When chabazite-type SiO2 at 1.5 bar and 385 K (20% Xe in Kr, emptied to 0.02 bar) is calculated with PBE-D4, the working capacity is 1.14 mmol/g and the proportion of the adsorbed gas released is 81.3 %.